Computed values

compound & case & method & remark & principal ¹¹⁹Sn hyperfine value (smallest in size) [MHz] & principal ¹¹⁹Sn hyperfine value (middle in size) [MHz] & principal ¹¹⁹Sn hyperfine value (largest in size) [MHz] \\
\hline
cassiterite (stannic oxide) & Ga$_{\mathrm{Sn}}$ center, charge +1, spin 1, about C2v symmetry, nucleus: Sn with 6 O at 2.05 to 2.09 Å, 4.86 Å from the atom with the most spin, mean of 4 alike & DFT-HSE06 & the isotropic part lacks core polarization & 5.84 & 6.82 & 6.91 \\